Compound & Symmetry & System & Theory & Result \\
\hline
Na2H6SnO6 & - & 2D sheet & PBEsol+D3(BJ) & electron affinity 1.99 eV \\
MgZn4S4Se & R3m & - & PET-MAD-S 1.6 (machine-learned potential) & lowest optical phonon at the zone centre (negative if imaginary) 41.97 cm⁻¹ \\
ordered Si0.75Ge0.25O2 & Cmmm & - & PBE & density 4.666 g/cm³; mean distance to the nearest neighbour 1.791 Å; lattice constant a 6.046 Å; lattice constant b 6.098 Å; lattice constant c 5.500 Å; mean distance from the Si site to its 6 nearest neighbours 1.805 Å \\
CdTe & P6422 & +2% uniaxial strain along [0001], other dimensions held & Stillinger-Weber (force field) & energy relative to the unstrained cell 1.699 meV/atom; uniaxial stress, positive in tension 0.870 GPa \\